Computed values

[MACE-MPA-0 (machine-learned potential)] CCr2 (P-3m1): ΔHf = -0.09 eV atom⁻¹